GaAl2 in I4/mmm, (001) surface, 5.9 Å film by LDA (remark: doubtful: it includes the strain energy of another functional's geometry) → surface energy γ 1.2 J m-2
Si4GeC3 in P3m1 by rev-vdW-DF2 (remark: doubtful: it includes the strain energy of another functional's geometry) → E$_{form}$ 0.0 eV atom⁻¹